orthorhombic intermetallic YAg7Al5 in Imm2; r²SCAN; formation energy -0.21 eV per atom